Ti2IrO5 in C2/m, (001) surface, 9.7 Å film; r²SCAN; largest spin moment on one atom 0.592 μB